Calculated properties

Pt2S2Se4Sn (No. 12) by rVV10 (remark: doubtful: the average over energy may be far from the value at the Fermi level itself, and can even change the other way) => electronic DOS in a window of about ±0.4 eV centered on the Fermi energy 0.165 states/eV per atom
MnRh (No. 221), V_Mn^0 center, 32-atom supercell by r2SCAN => electronic DOS in a window of about ±0.4 eV centered on the Fermi energy 0.835 states/eV per atom, spin polarisation near the Fermi level 59.89 %, net magnetic moment of the simulation cell (spin only) 60.21 Bohr magnetons, largest local spin magnetic moment μ_spin 3.591 Bohr magnetons
Co3CuNi4 (No. 99), Rh_Co center (next to 8 Co and 4 Cu), 16.7% Rh doping by HLE17 => electronic DOS in a window of about ±0.4 eV centered on the Fermi energy 0.972 states/eV per atom, spin polarisation near the Fermi level -73.99 %, net magnetic moment of the simulation cell (spin only) 13.95 Bohr magnetons, largest local spin magnetic moment μ_spin 1.868 Bohr magnetons
NbW2MoTe8 (P3m1) by r2SCAN => electronic DOS in a window of about ±0.4 eV centered on the Fermi energy 0.300 states/eV per atom
AlCo2Si2 (No. 164), Sb_Co center, 1 out of 12 by HISS => electronic DOS in a window of about ±0.4 eV centered on the Fermi energy 0.153 states/eV per atom
Ba2O6RuTa (No. 65), F_O center (next to 2 Ru), 1 out of 18 by PBEsol (remark: doubtful: it relaxed to a cell whose proportions differ from the given one's by over 8%) => electronic DOS in a window of about ±0.4 eV centered on the Fermi energy 0.226 states/eV per atom, spin polarisation near the Fermi level -25.45 %, net magnetic moment of the simulation cell (spin only) 2.001 Bohr magnetons, largest local spin magnetic moment μ_spin 0.644 Bohr magnetons
IrNaO6Pb2 (No. 146), H_i^0 center, 40-atom supercell by r2SCAN => electronic DOS in a window of about ±0.4 eV centered on the Fermi energy 0.364 states/eV per atom
AgAuBaMg2 (No. 107), Y_Ba center, 1 out of 5 by HSE06 => electronic DOS in a window of about ±0.4 eV centered on the Fermi energy 0.469 states/eV per atom